Calculated properties

When the (110) surface plane of silver tin antimonide (AgSn4Sb5) [#139] (d_slab = 12.0 Å) is calculated with DFT (PBEsol) (remark: doubtful), the density of states within about 0.2 eV of the Fermi level is 0.457 states/eV per atom.
When the (001) surface of AuCuIn [I4/mmm] (20.4 Å film) is calculated with hybrid DFT (HSE06) (remark: doubtful), the density of states within about 0.2 eV of the Fermi level is 0.286 states/eV per atom.
When the (010) surface plane of Ru-Ni-Al compound RuNi5Al6 [#65] (d_slab = 12.3 Å) is calculated with DFT (LDA), the density of states within about 0.2 eV of the Fermi level is 0.514 states/eV per atom.
We ran DFT (r2SCAN) on the (001) surface plane of Nb-Mo-Co compound Nb6Mo5Co [#71] (d_slab = 13.5 Å) and found that its density of states within about 0.2 eV of the Fermi level is 0.830 states/eV per atom.
When the (11-20) surface plane of Pt-Cu compound Pt3Cu [#166] (d_slab = 6.8 Å) is calculated with AM05, the density of states within about 0.2 eV of the Fermi level is 1.335 states/eV per atom.
When the (10-11) surface plane of Au-Ag-Ga compound Au3Ag3Ga [#176] (d_slab = 7.6 Å) is calculated with DFT (r2SCAN), the density of states within about 0.2 eV of the Fermi level is 0.392 states/eV per atom.
When the (001) surface plane of Mg-Sc-Zn compound MgScZn3 [#63] (d_slab = 4.3 Å) is calculated with WC, the density of states within about 0.2 eV of the Fermi level is 0.880 states/eV per atom.
We ran DFT (PBEsol) on the (11-20) surface of Zr4GeC2S [P-6m2] (5.0 Å film) and found that its density of states within about 0.2 eV of the Fermi level is 0.555 states/eV per atom.
When the (110) surface plane of cobalt zinc germanide (Co2ZnGe) [#123] (d_slab = 6.0 Å) is calculated with hybrid DFT (HSE06), the density of states within about 0.2 eV of the Fermi level is 0.412 states/eV per atom.
We ran AM05 on the Fe-Co-Ni compound Fe2Co2Ni [#160] and found that its density of states within about 0.2 eV of the Fermi level is 1.151 states/eV per atom, its spin polarisation near the Fermi level is -62.21 % and its largest spin moment on one atom is 2.462 μB.
When the (110) ordered W0.5Mo0.5Pt2 surface [#123] (d_slab = 5.8 Å) is calculated with DFT (PBEsol), the density of states within about 0.2 eV of the Fermi level is 0.976 states/eV per atom.
When a (010) film of ReFeP (about 8 Å thick) is calculated with MS-PBEl, the density of states within about 0.2 eV of the Fermi level is 0.697 states/eV per atom, the spin polarisation near the Fermi level is -10.98 % and the largest spin moment on one atom is 1.901 μB.
When the (10-10) surface plane of Sc-Zr-Ag compound Sc6Zr2Ag [#189] (d_slab = 21.8 Å) is calculated with DFT (r2SCAN), the density of states within about 0.2 eV of the Fermi level is 1.302 states/eV per atom.
When SmRh2Ge2 [I4/mmm] is calculated with DFT (r2SCAN), the density of states within about 0.2 eV of the Fermi level is 1.129 states/eV per atom, the spin polarisation near the Fermi level is 70.86 % and the largest spin moment on one atom is 5.326 μB.
We ran DFT (LDA) on the (110) surface plane of Ca-La-Cu-Ga compound CaLaCuGa [#216] (d_slab = 5.1 Å) and found that its density of states within about 0.2 eV of the Fermi level is 0.796 states/eV per atom.
We ran DFT (r2SCAN) on the (10-10) surface plane of copper germanide (Cu3Ge) [#194] (d_slab = 13.6 Å) and found that its density of states within about 0.2 eV of the Fermi level is 0.328 states/eV per atom.